r2SCAN predicts that Zr3O in P6_3/mmc has a bulk modulus of 128 GPa.
r2SCAN predicts that PtSi2 in P21/c has a shear modulus of 79 GPa and a Young's modulus of 201 GPa.
r²SCAN+rVV10 gives In2Se5 in Cc a shear modulus of 10 GPa and a Young's modulus of 26 GPa.
r²SCAN+rVV10 predicts that the (001) Ac3Pb4 surface in Cmcm has a work function of 3.50 eV.